First-principles data

Task: estimate the DFT-LDA result for a nanosheet of TiSSe in P3m1 (2-layer) (remark: doubtful).
Answer: workfunction 5.8 eV

Task: estimate the GGA-PBE result for a (010) slab of TiSi (approx. thickness 7 Å, C instead of the outermost Si).
Answer: workfunction 2.9 eV

Task: estimate the GGA-PBE result for the MnP-type CrP (001) surface in Pnma (t_film = 5.9 Å) (remark: doubtful).
Answer: workfunction 4.8 eV

Task: estimate the DFT-LDA result for the trigonal BaSi2 (11-20) surface in P-3m1 (t_film = 6.1 Å).
Answer: workfunction 3.5 eV

Task: estimate the DFT-LDA result for the (110) surface of delta′-Ti2N in I41/amd (5.8 Å film).
Answer: workfunction 2.9 eV

Q: What does GGA-PBEsol give for the InTaS2 (11-20) surface in P-6m2 (t_film = 9.8 Å)?
A: The workfunction is 4.2 eV.

Q: What does DFT-LDA give for a (110) film of MgO (about 8 Å thick, with Ni for the outermost Mg)?
A: The workfunction is 5.4 eV.

Q: What does r2SCAN meta-GGA give for a P-on-Te substitution (site 2 of 4) in a sheet of MoWTe4 (P doping level: 12.5%) (remark: doubtful)?
A: The workfunction is 4.8 eV.

Q: What does GGA-PBE give for the Ni3Pd2 (110) surface in I4/mmm (t_film = 7.6 Å)?
A: The workfunction is 5.0 eV.

Q: What does GGA-PBE give for the (11-20) surface of InGa2Sb2Bi in P3m1 (6.7 Å film)?
A: The workfunction is 4.3 eV.

Q: What does GGA-PBE give for the Al3Cu2Ni (10-10) surface in P-3m1 (t_film = 3.6 Å)?
A: The workfunction is 4.1 eV.

Q: What does GGA-PBE give for the (11-20) surface of C3Si5 in R3m (4.8 Å film)?
A: The workfunction is 4.7 eV.

Task: estimate the r2SCAN meta-GGA result for the (111) surface of L12 Fe3Pt in Pm-3m (4.3 Å film).
Answer: workfunction 4.8 eV

Q: What does DFT-LDA give for the NbHfC2 (110) surface in P4/mmm (t_film = 9.1 Å)?
A: The workfunction is 3.9 eV.

Q: What does rVV10 give for a (110) slab of PdCo2 (film thickness ~7 Å, {100}-oriented with respect to the parent cubic axes, Ir in place of the outermost Pd)?
A: The workfunction is 5.3 eV.

Task: estimate the GGA-PBEsol result for the (100) surface of TiNbO4 in I-4m2 (7.8 Å film).
Answer: workfunction 3.9 eV

In experiments on the (001) surface of Al (Fm-3m), the work function is 4.41 eV (fcc, (001) face).
Q: What does r2SCAN+D3(BJ) give for the (001) surface of Al in Fm-3m (16.1 Å film)?
A: The workfunction is 4.2 eV.

Task: estimate the optB86b-vdW result for the CrTi2N3 (010) surface in Immm (t_film = 8.3 Å).
Answer: workfunction 3.6 eV

Task: estimate the rev-vdW-DF2 result for the B2 RhY (110) surface in Pm-3m (t_film = 4.8 Å).
Answer: workfunction 3.6 eV

Q: What does GGA-PBEsol give for the NbVCN (11-20) surface in P3m1 (t_film = 4.3 Å)?
A: The workfunction is 4.0 eV.

Q: What does GGA-PBE give for the PdHfSi (001) surface in Pnma (t_film = 15.0 Å)?
A: The workfunction is 3.8 eV.

Task: estimate the GGA-PBE result for the CoTiSi (10-10) surface in P-62m (t_film = 5.2 Å).
Answer: workfunction 3.7 eV

Task: estimate the AM05 result for a (110) slab of ZnNi (approx. thickness 12 Å, Ag instead of the outermost Zn).
Answer: workfunction 4.7 eV

Measurements on Te (P3121) find a work function of 4.7 eV (polycrystal, preferred literature value).
Task: estimate the GGA-PBEsol result for the trigonal Te (10-11) surface in P3_121 (t_film = 12.6 Å) (remark: doubtful: the cells may differ in a second way, such as a distortion that only some of them made, so their differences needn't come from the stated change).
Answer: workfunction 4.8 eV